{"formula": "YCuMo2O8", "sg": "P-1", "xc": "AM05", "theoretical E_gap [eV]": 0.80}
{"formula": "Sn7Ge6Pb2Si", "sg": "Pm", "xc": "HSE", "theoretical E_gap [eV]": 0.00}
{"formula": "Sn3Pb3C4Ge2", "sg": "Cm", "xc": "rev-vdW-DF2", "theoretical E_gap [eV]": 0.00}
{"formula": "Ba2SnO4", "sg": "Pbam", "xc": "HSE", "theoretical E_gap [eV]": 3.58}